an O vacancy near the interface of the (001) face of monoclinic HfO2 on amorphous SiO2 (0.2 Å inside the m-HfO2 layer, measured from interface 1) was studied in hybrid DFT (HSE06) (remark: one site in one model; a metastable level; this method missed its lab check), where its Fermi level above the monoclinic HfO2 VBM at which charge states +1 and 0 have equal formation energy equals 2.66 eV.